I transfer from adsorbed SiF<sub>3</sub>I to the Mo/Si-terminated tetragonal MoSi<sub>2</sub>(110) surface to give SiF<sub>3</sub>* and I* | RPBE//rev-vdW-DF2 (remark: DFT didn't follow the whole path) | activation energy from the adsorbed reactant 0.28 eV | energy of the activated complex relative to the reactant in the gas phase 0.23 eV
clean (0001) surface of ruthenium, bis(ethylcyclopentadienyl)ruthenium adsorbed on a full inhibitor layer of pentanenitrile (bound by BuCN → C5H8N* + ½ H2; 2.5 per nm²), less one molecule per cell,, lateral cell area: 1.57 nm² | transition-state theory on r2SCAN+rVV10 (remark: not checked against measurements; with estimated vibrations) | Arrhenius activation energy of molecular desorption at 250 °C 1.17 eV | base-10 logarithm of the Arrhenius A factor for non-dissociative desorption in s⁻¹ at 250 °C 18.5 | log10 of the first-order rate constant for molecular desorption in s⁻¹ at 150 °C 4.5 | log10 of the first-order rate constant for molecular desorption in s⁻¹ at 250 °C 7.2 | log10 of the first-order rate constant for molecular desorption in s⁻¹ at 350 °C 9.0